Within MACE-MPA-0 (machine-learned potential), monoclinic Ti$_{6}$CN$_{5}$ (space group #10) ([010] axis strained uniaxially by +1.5%) is found to have a volume of 9.7 Å³/atom.
rhombohedral TaVCSi (space group #160) ((0001) plane strained biaxially by +2.25%, remaining dimensions unchanged) was studied in GGA-PBE, where its mean distance to the nearest neighbour equals 2.260 Å, its shortest distance from Si to its first shell of neighbours equals 2.727 Å and its longest distance from Si to its first shell of neighbours equals 3.109 Å.
Within PET-MAD-S 1.6 (machine-learned potential), Cs2CdPbCl6 (space group Fm-3m) is found to have a bulk modulus of 29 GPa.
VOSe (space group Cmmm) was studied in GGA-PBE, where its density of states within about 0.2 eV of the Fermi level equals 0.559 states/eV per atom, its spin polarisation near the Fermi level equals 85.45 % and its largest spin moment on one atom equals 1.557 μB.
Within GGA-PBE, rhombohedral Al$_{4}$HfZrC$_{5}$ (space group #160) (-3% biaxial strain parallel to (11-20)) is found to have a volume of 11.5 Å³/atom.
B4Al2Sb2PN3 (space group Pm) was studied in MACE-MPA-0 (machine-learned potential), where its bulk modulus equals 48 GPa.
orthorhombic Tb$_{6}$Co$_{2}$Ga (space group #71) was studied in GGA-PBE, where its volume equals 24.5 Å³/atom.
Within MACE-MPA-0 (machine-learned potential), cubic Al$_{3}$Sn (space group #223) (with the lattice vectors of Zr$_{3}$Sn) is found to have a lowest optical phonon at the zone centre (negative if imaginary) of -27.80 cm⁻¹.
Within GGA-PBEsol, trigonal Mn$_{2}$PCl (space group #156) (spins antiparallel between neighbouring (11-20) planes) is found to have a net magnetic moment of 0.00 μB/atom.
Within DFT-LDA, orthorhombic InGa$_{2}$N$_{3}$ (space group #36) ([100] axis strained uniaxially by -1.5%) is found to have a calculated smallest direct gap of 0.929 eV.
hexagonal ordered W$_{0.5}$Mo$_{0.5}$Se$_{2}$ (space group #187) (-0.8% biaxial strain parallel to (0001)) was studied in DFT-LDA, where its mean electron effective mass equals 0.44 m_e.
Within GGA-PBEsol, HfZr2NbS8 (space group Pmm2) is found to have a formation energy of -1.20 eV/atom.